DFT results

Formula; System; Functional; Remark; Dissociation energy D_0 [eV]
gas-phase dissociation InMeI⁻ → InI + CH3⁻; -; ωB97M-V//ωB97X-D3(BJ); not checked against measurements; 2.89
gas-phase dissociation SnEtCl⁺ → SnCl + C2H5⁺; -; ωB97M-V//ωB97X-D3(BJ); not checked against measurements; 2.03
bond scission of ZnBr⁺ in vacuum leading to separated Zn⁺ and Br; -; ωB97M-V//ωB97X-D3(BJ); not checked against measurements; 2.34
the gas-phase dissociation Ru(allyl)Cl(CO)2⁻ → Ru(allyl)(CO)2 + Cl⁻; -; ωB97M-V//ωB97X-D3(BJ); not checked against measurements; 1.45
the gas-phase dissociation WHCl2⁻ → WCl2 + H⁻; -; ωB97M-V//ωB97X-D3(BJ); "not checked against measurements; a ground state's spin is unsure"; 4.03
gas-phase dissociation Co(CO)(NO)(CNMe)⁺ → Co(CO)(NO) + CNMe⁺; CNMe: methyl isocyanide; ωB97M-V//ωB97X-D3(BJ); "not checked against measurements; spin-contaminated"; 6.51
gas-phase dissociation iPr-fmd⁺ (rearranged) → (CH3)2CHNCHNC(CH3)2⁺ + H; parent molecule: the neutral radical of the N,N'-diisopropylformamidinato ligand; ωB97M-V//ωB97X-D3(BJ); not checked against measurements; 3.88
separation of the isolated, weakly bound cluster anion CH₂FCH₂⁻ into C₂H₃F and H⁻; parent molecule: 2-fluoroethyl radical; ωB97M-V//ωB97X-D3(BJ); not checked against measurements; 2.40
gas-phase dissociation Ta(allyl)Cl4⁻ → TaCl4 + allyl⁻; -; ωB97M-V//ωB97X-D3(BJ); not checked against measurements; 3.94
the gas-phase dissociation WCl4(OH)⁻ → WCl3(OH)⁻ + Cl; -; ωB97M-V//ωB97X-D3(BJ); not checked against measurements; 4.24
the gas-phase dissociation SiMe3(NEt2)⁺ → SiMe2(NEt2) + CH3⁺; -; ωB97M-V//ωB97X-D3(BJ); not checked against measurements; 6.30
the gas-phase dissociation SnMe3(NMe2)⁺ → SnMe3 + NMe2⁺; -; ωB97M-V//ωB97X-D3(BJ); "not checked against measurements; a ground state's spin is unsure; the ion is taken intact, though it has a lower isomer"; 4.54
separation of the isolated, weakly bound cluster anion C₂H₃Cl⁻ into CHClCH and H⁻; parent molecule: chloroethylene; ωB97M-V//ωB97X-D3(BJ); "not checked against measurements; the ion is at best metastable"; 3.89
gas-phase dissociation n-C4F9⁻ → C2F5 + C2F4⁻; parent molecule: nonafluorobutyl radical; ωB97M-V//ωB97X-D3(BJ); not checked against measurements; 3.75
gas-phase dissociation ZnMe(CH2SiMe3)⁻ → ZnMe + CH2SiMe3⁻; -; ωB97M-V//ωB97X-D3(BJ); "not checked against measurements; more diffuse functions might bind the anion more; the ion is at best metastable"; 1.96
removal of one neutral hydrogen atom from (CH₂SiH₃)₂⁺ in vacuum to leave SiH₃CHCH₂SiH₃⁺; parent molecule: 1,4-disilabutane; ωB97M-V//ωB97X-D3(BJ); not checked against measurements; 1.82
SnI₂⁻ formation by gas-phase elimination of atomic H from SnHI₂⁻; -; ωB97M-V//ωB97X-D3(BJ); not checked against measurements; 2.66
loss of F⁺ from gas-phase WF₅⁺ leaving neutral WF₄; -; ωB97M-V//ωB97X-D3(BJ); not checked against measurements; 12.84
the gas-phase dissociation MoCl4(NEt2)⁻ → MoCl4 + NEt2⁻; -; ωB97M-V//ωB97X-D3(BJ); not checked against measurements; 4.79
removal of one neutral hydrogen atom from GaH₂⁺ in vacuum to leave GaH⁺; -; ωB97M-V//ωB97X-D3(BJ); not checked against measurements; 3.11
loss of Cl⁺ from gas-phase ZrCl₂(OH)⁺ leaving neutral ZrCl(OH); -; ωB97M-V//ωB97X-D3(BJ); "not checked against measurements; a ground state's spin is unsure"; 10.97
loss of Cl⁺ from gas-phase GeCl₂(C₂H₄)⁺ leaving neutral GeCl(C₂H₄); -; ωB97M-V//ωB97X-D3(BJ); not checked against measurements; 7.74
the gas-phase dissociation Zr(SH)⁻ (rearranged) → Zr + SH⁻; -; ωB97M-V//ωB97X-D3(BJ); "not checked against measurements; spin-contaminated; an atom's spin-orbit lowering may be too small"; 3.81
the gas-phase dissociation NiHCl⁺ (rearranged) → NiCl⁺ + H; -; ωB97M-V//ωB97X-D3(BJ); not checked against measurements; 3.42
the gas-phase dissociation ScS⁺ → Sc⁺ + S; -; ωB97M-V//ωB97X-D3(BJ); not checked against measurements; 4.50
gas-phase dissociation CoMe(CO)2⁺ → CoMe(CO) + CO⁺; -; ωB97M-V//ωB97X-D3(BJ); "not checked against measurements; a ground state's spin is unsure"; 7.44
gas-phase dissociation EtCpH⁺ → C6H7 (SMILES [CH2]C1=CC=CC1) + CH3⁺; parent molecule: 1-ethylcyclopentadiene; ωB97M-V//ωB97X-D3(BJ); not checked against measurements; 4.92
the gas-phase dissociation MoMe⁺ → Mo⁺ + CH3; -; ωB97M-V//ωB97X-D3(BJ); not checked against measurements; 1.83
the gas-phase dissociation PS2⁻ → PS⁻ + S; -; ωB97M-V//ωB97X-D3(BJ); not checked against measurements; 4.77
gas-phase dissociation InMe2Cl⁺ → InMeCl + CH3⁺; -; ωB97M-V//ωB97X-D3(BJ); not checked against measurements; 3.48
removal of one neutral iodine atom from MoI₄⁺ in vacuum to leave MoI₃⁺; -; ωB97M-V//ωB97X-D3(BJ); "not checked against measurements; includes a large, rough spin-orbit shift; unsure, as CCSD(T) disagrees"; 2.30
gas-phase dissociation Hf(OMe)4(NCMe)⁻ → Hf(OMe)4⁻ + MeCN; NCMe: acetonitrile; ωB97M-V//ωB97X-D3(BJ); not checked against measurements; 1.34